Computed values

r²SCAN-D4//ωB97X-D3(BJ) gives gaseous AlMe2(NEt2) (name: (diethylamido)dimethylaluminium) (remark: not checked against measurements; the ion is at best metastable) an adiabatic electron affinity of -0.06 eV and an anion vertical detachment energy of 0.57 eV.
rev-vdW-DF2//r²SCAN+rVV10 predicts that adsorbed SF4 on hydroxylated alpha-Al2O3(0001), 15.3 bridging OH/nm² (coverage 0.73 per nm², intact) (remark: not checked against measurements) has an adsorption energy (negative if bound) of -0.74 eV.
RPBE on r²SCAN geometries predicts that the intrinsic (111) stacking fault in a random A1-type Al0.917Si0.083 solid solution (without segregation) (remark: the same calculation in r2SCAN missed its lab check) has a fault energy of 94.2 mJ/m².
DFT-r2SCAN gives an O atom (bonded to 2 In, 1 Ga and 1 Zn; 3.78 Å from the defect) at an O vacancy (charge 0; the missing O was bonded to 3 In and 1 Zn; nearest metals Zn at 1.6 Å, In at 2.0 Å, In at 2.2 Å, In at 2.4 Å and In at 3.6 Å) in non-crystalline In–Ga–Zn oxide with [In]:[Ga]:[Zn] = 5:1:3 (remark: such values missed their lab check; a learned potential made the glass; it may ionize in a larger cell; the sign means little, as η is near 1) a quadrupole coupling C_Q of ¹⁷O of 1.58 MHz and a field-gradient asymmetry η of 0.98.
r²SCAN ΔSCF on r²SCAN+rVV10 geometries predicts that a C atom (in C3H6O2; bonded to 3 H and C) of reacted EtCOOH (inserted into a surface Si-Si bond) on Si(100)-(2×1):H with H–Si–Si–H dimers (coverage 0.85 per nm²) (remark: not checked against measurements; other products may be lower) has a core-level C 1s binding-energy shift (relative to C bonded to 3 H and C in gaseous EtCOOH) of -0.96 eV, an initial-state part of the C 1s shift (relative to C bonded to 3 H and C in gaseous EtCOOH) of 0.47 eV and a final-state (screening) part of the C 1s shift (relative to C bonded to 3 H and C in gaseous EtCOOH) of -1.43 eV.
PBEsol (partly with r²SCAN force constants) + T-matrix and Boltzmann transport predicts that the O_C defect in 4H-SiC [P63mc] (4H polytype, hexagonal (h) C site, charge +2, no free-carrier scattering, averaged over directions) (remark: the same calculation in r2SCAN missed its lab check on dopants that give free carriers; the defect's scattering is probably a little low) has a lattice thermal conductivity at 300 K (1e17 defects/cm³) of 425 W/(m K), a lattice thermal conductivity at 300 K (1e18 defects/cm³) of 419 W/(m K), a lattice thermal conductivity at 300 K (1e19 defects/cm³) of 377 W/(m K), a lattice thermal conductivity at 300 K (1e20 defects/cm³) of 244 W/(m K) and a lattice thermal conductivity at 300 K (1e21 defects/cm³) of 113 W/(m K).
transition-state theory on rev-vdW-DF2//r²SCAN+rVV10 predicts that dicarbonyl(cyclopentadienyl)(ethyl)ruthenium adsorbed on a full inhibitor layer of acetylacetone (enol) (bound by Hacac + NH2* → C5H7O2* + NH3; 3.4 per nm²) on amorphous Si3N4, surface groups: 4.3 NH2/nm² + 4.3 NH/nm² (1.16 nm² cell) (remark: not checked against measurements; one patch of a glass that a learned potential made; the slab has a lower form; with estimated vibrations) has a log10 of the rate constant of molecular desorption in s⁻¹ (150 °C) of 12.3.
DFT-r2SCAN gives a Ga atom (bonded to 4 O; 3.73 Å from the defect) at interstitial H (charge -1; as a hydroxyl; nearest metals Ga at 2.4 Å, In at 2.5 Å, Zn at 2.5 Å, In at 2.8 Å and In at 2.8 Å) in InGaZnO4 (amorphous, quench rate = 270 K/ps) (remark: not checked against measurements; a learned potential made the glass; metals trap two of the electrons, and in HSE06 such forms are almost never as stable as charge +1; includes a lasting rearrangement of the glass; without the cell's charged background, about 0.2 eV higher per unit of positive charge; with the core hole its sign may differ) an initial-state Ga 1s binding-energy shift (relative to its element's mean in the defect-free film) of -0.49 eV and an initial-state Ga 1s binding-energy shift (relative to the same atom without the defect) of -0.06 eV.
r²SCAN+rVV10 gives t-HfO2:Sc (P42/nmc) with 12.5% Sc on the cation sublattice and 3.12% charge-compensating V_O on the O sublattice (clamped to the polar phase's (111) plane at 0% biaxial strain, in its own lowest orientation, one quasi-random Hf28Sc4O62 cell) (remark: the tetragonal cell is distorted, and is tetragonal only on average) a mean Born effective charge of Sc of 3.88 e, a mean Born effective charge of Hf of 5.19 e and a mean Born effective charge of O of -2.59 e.
transition-state theory with Eckart tunneling on CCSD(T)//ωB97X-D3(BJ) predicts that the vapor-phase abstraction reaction of NiCl2 with hydrogen atoms producing NiCl and HCl (remark: not checked against measurements; in ωB97M-V at 300 °C it's limited by collisions, so only an upper bound; overstated, as the saddle lies below the reactants; its basis overbinds saddles with such heavy atoms, so the barrier is probably too low) has a log10 of the rate constant in cm³ molecule⁻¹ s⁻¹ (100 °C, high-pressure limit) of -8.7, a log10 of the rate constant in cm³ molecule⁻¹ s⁻¹ (200 °C, high-pressure limit) of -8.6, a log10 of the rate constant in cm³ molecule⁻¹ s⁻¹ (300 °C, high-pressure limit) of -8.6 and a log10 of the rate constant in cm³ molecule⁻¹ s⁻¹ (400 °C, high-pressure limit) of -8.5.
DFT-r2SCAN gives an O atom (neighbours Ga at 1.88 Å (which has 5 O), In at 2.15 Å (5 O), In at 2.16 Å (5 O), In at 2.33 Å (7 O)) in amorphous In-Ga-O with In:Ga = 1:1 (defect-free, quenched sample 1) (remark: not checked against measurements; a learned potential made the glass) an initial-state O 1s binding-energy shift (relative to its element's mean in the defect-free film) of -0.07 eV.
B2GP-PLYP-D3(BJ)//ωB97X-D3(BJ) predicts that the gas-phase dissociation dmae → CH2NMe2 + HCHO (parent molecule: 2-dimethylaminoethoxyl radical) (remark: not checked against measurements) has a bond dissociation energy at 0 K of 0.03 eV.
r²SCAN-D4//ωB97X-D3(BJ) predicts that the gas-phase dissociation SiMe2(OMe)2 → SiMe(OMe)2 + CH3 (remark: not checked against measurements) has a bond dissociation energy at 0 K of 3.75 eV.
HSE06 on r²SCAN geometries predicts that a Zn atom (bonded to 4 O; 3.97 Å from the defect) at an O vacancy holding one H (charge -1; as H on metal; the missing O was bonded to 1 In, 2 Ga and 1 Zn; nearest metals Ga at 1.6 Å, In at 1.8 Å, Ga at 2.1 Å, Zn at 2.6 Å and Zn at 3.6 Å) in non-crystalline In–Ga–Zn oxide with [In]:[Ga]:[Zn] = 1:2:1 (remark: such values missed their lab check; a learned potential made the glass; metals trap two of the electrons, and in HSE06 such forms are almost never as stable as charge +1) has a quadrupole coupling C_Q of ⁶⁷Zn of 17.0 MHz.
r²SCAN+rVV10 gives copper (110) surface, bare before adsorption, with 5.6 × 10¹⁴ H atoms/cm² adsorbed (0.72 nm² cell) (remark: from a provisional projection) a mean H-Cu ICOHP (added H bonded to 3 Cu) of -1.32 eV and a mean H-Cu bond order ICOBI (added H bonded to 3 Cu) of 0.17.
DFT (LDA) gives wurtzite GaN co-doped with Zn (8.33% of cation sites) and Hf (8.33% of cation sites) (stress-free, one quasi-random Ga40Zn4Hf4N48 cell, single domain) (remark: the same calculation in r2SCAN+rVV10 missed its lab check) a piezoelectric constant d33 of 5.2 pm/V, a piezoelectric constant d31 of -2.4 pm/V, a piezoelectric constant d15 of -3.6 pm/V and a piezoelectric constant d33,f of a clamped film (along c) of 3.60 pm/V.
scalar-relativistic CCSD(T) gives an isolated pair of neutral H and Kr atoms (lowest electronic state found, relative to the separate atoms) (remark: not checked against measurements) an interaction energy (0.05 Å apart) of 6966.9 eV, an interaction energy (0.07 Å apart) of 4366.7 eV, an interaction energy (0.1 Å apart) of 2564.7 eV, an interaction energy (0.125 Å apart) of 1789.9 eV, an interaction energy (0.15 Å apart) of 1303.5 eV and an interaction energy (0.2 Å apart) of 749.1 eV.
DFT-r2SCAN predicts that an O atom (bonded to 1 In and 2 Ga; to 1 In, 2 Ga and 1 Zn without the defect; 2.24 Å from the defect) at an O vacancy holding one H (charge -1; as H on metal; the missing O was bonded to 2 In, 1 Ga and 1 Zn; nearest metals In at 2.0 Å, Zn at 2.0 Å, Ga at 2.5 Å, In at 2.6 Å and Zn at 3.1 Å) in non-crystalline In–Ga–Zn oxide with [In]:[Ga]:[Zn] = 1:3:6 (remark: not checked against measurements; a learned potential made the glass; the structure isn't a minimum in HSE06; metals trap two of the electrons, and in HSE06 such forms are almost never as stable as charge +1; includes a lasting rearrangement of the glass; without the cell's charged background, about 0.2 eV higher per unit of positive charge; with the core hole its sign may differ) has an initial-state O 1s binding-energy shift (relative to its element's mean in the defect-free film) of 0.11 eV and an initial-state O 1s binding-energy shift (relative to the same atom without the defect) of 0.22 eV.
DFT-r2SCAN gives wurtzite AlN co-doped with Mg (16.7% of cation sites) and Zr (16.7% of cation sites) ((0001) film at 0% biaxial strain, one quasi-random Al32Mg8Zr8N48 cell) (remark: the same calculation in r2SCAN+rVV10 missed its lab check) an electromechanical coupling kt² of 16.5 %.
DFT-r2SCAN predicts that 1/3[-12-10](10-10) slip in GaN [P63mc] (between atomic planes 1.84 Å apart, with 10×10²⁰ free electrons per cm³) (remark: not checked against measurements) has a unstable stacking fault energy (relaxed only along the normal) of 2460 mJ/m², a fraction of the slip at the energy's maximum (relaxed only along the normal) of 0.5 and a greatest restoring stress (relaxed only along the normal) of 25.32 GPa.
DFT-r2SCAN predicts that a vacancy of O next to a vacancy of O in bixbyite In2O3 [Ia-3] (charge +2, atom: O with 4 In at 2.14 to 2.24 Å, 2.7 Å from the defect) (remark: the vacancy's electrons may be shared out unevenly) has a Bader charge of O (ground state) of -1.27 e and a change in the Bader charge of O (from the perfect crystal) of 0.02 e.
harmonic transition-state theory on RPBE//rev-vdW-DF2 predicts that IrO3* → IrO2* + O* on Ir(111) has a log10 of the forward rate constant in s⁻¹ (200 °C) of 8.2, a log10 of the forward rate constant in s⁻¹ (300 °C) of 9.0, a log10 of the forward rate constant in s⁻¹ (400 °C) of 9.6 and a log10 of the backward rate constant in s⁻¹ (300 °C, per site at unit coverages) of 2.5.
r²SCAN+rVV10 gives SiMe3(OH) adsorbed on hydroxylated monoclinic HfO2(-111), with 2.3 terminal OH and 2.3 bridging OH per nm² (coverage 0.76 per nm², intact) a deformation energy of the surface of 0.34 eV, a deformation energy of the adsorbate of 0.15 eV, an interaction energy of the deformed adsorbate and surface of -2.07 eV and a nonlocal dispersion term of the adsorption energy of -0.40 eV.
ωB97M-V/SMD//B3LYP-D4 with 12 explicit outer waters predicts that the acid ionization of [Co(H2O)6]³⁺ in water to H⁺ and the conjugate base [Co(OH)(H2O)5]²⁺ (remark: this method missed its lab check; the method's mean absolute error on like measurements is 1.6 log units) has a pKa at 25 °C of 1.0 and a standard Gibbs energy of reaction at 25 °C of 5.9 kJ/mol.
rev-vdW-DF2 gives the Al3Ta(110) slab with one S atom substituted at the Ta site 4.0 Å below its Al-terminated surface (S relaxes off the site) (remark: this method missed its lab check on pure metals) a substitution energy (S taken from gaseous H2S minus H2, Ta returned to solid Ta) of 1.19 eV.
DFT-PBEsol predicts that anatase TiO2 with 1 Zn for Ti and 2 Ta for Ti in 8 formula units (lowest arrangement found, stress-free, space group Cm, the ideal anatase cell's axes a ≤ b) (remark: not checked against measurements) has a lattice constant a of 3.789 Å, a lattice constant b of 3.804 Å, a lattice constant c of 9.865 Å, a volume per formula unit of 35.55 Å³ and a largest deviation of a cell angle from 90° of 0.1 degrees.
r²SCAN with semicore states predicts that an O atom (bonded to 1 In, 1 Ga and 1 Zn at 1.85 to 2.02 Å) in amorphous In-Ga-Zn oxide (In:Ga:Zn = 2:2:1) (defect-free, quenched sample 1) (remark: such values missed their lab check; a learned potential made the glass) has a quadrupole coupling C_Q of ¹⁷O of 5.80 MHz.
DD-RSH-CAM + a hydrogenic model with r²SCAN's band mass predicts that the As_i defect in rutile GeO2 (remark: a lower state may be missing; the host's gap may be too wide; this method missed its lab check) has a transition level above valence band (+1/0) of 5.21 eV and a transition level below conduction band (+1/0) of 0.02 eV.
ωB97X-D3(BJ) predicts that gaseous Si(CF3)Cl⁺ (doublet, cation of: chloro(trifluoromethyl)silicon) has a Si-C distance of 2.076 Å, a Si-Cl distance of 1.956 Å and a C-Si-Cl angle of 110 degrees.
ωB97M-V//ωB97X-D3(BJ) gives the gas-phase reaction SbCl3(OH2)⁻ (weakly bound complex) → SbCl2(OH2) + Cl⁻ (remark: not checked against measurements) a dissociation energy at 0 K of 1.76 eV.
HSE06 + Boltzmann transport with a constant mean free path gives LaTe3 [Cmcm] (r2SCAN structure, axes a < c < b) (remark: the same calculation in r2SCAN missed its lab check; without dispersion, so weakly bound layers or chains may lie too far apart; may not be converged; so anisotropic that a polycrystal's value can lie far from the mean; numerically unsure, as it hardly conducts in one direction) an apparent carrier density from the size of the mean Hall coefficient at 295 K of 1.57 ×10²² cm⁻³.
harmonic transition-state theory on r²SCAN+rVV10//rev-vdW-DF2 gives the reaction Mo((CH3)3CN)(NH3)* → Mo((CH3)3CNH)(NH2)* on Mo/N-terminated β-Mo2N(001) (remark: the same calculation in rev-vdW-DF2 missed its lab check on barriers) a log10 of the forward rate constant in s⁻¹ (200 °C) of 0.1, a log10 of the forward rate constant in s⁻¹ (300 °C) of 2.3 and a log10 of the forward rate constant in s⁻¹ (400 °C) of 3.8.